Computed values

dmitryivanovite (monocalcium aluminate)
functional: r²SCAN
frequency of the strongest IR mode: 761 1/cm
maximum IR mode intensity: 373 km/mol
sum of IR intensities: 4437 km/mol
maximum polar-mode LO frequency ωLO: 934 1/cm